Compound & Case & Theory & P-Si distance at the transition state (a bond that the reaction forms) [Å] & H-Si distance at the transition state (a bond that the reaction forms) [Å] & P-H distance at the transition state (a bond that the reaction breaks) [Å] & Lower bound on the transition state's imaginary frequency [cm-1] \\
\hline
otherwise H-terminated 4H-SiC(0001) & reaction PH3(g) → PH2* + H* (dissociative adsorption) at two neighbouring top atoms (bare Si and bare Si), 0.98 nm² simulation cell & r2SCAN+rVV10 & 2.33 & 2.69 & 1.43 & 324 \\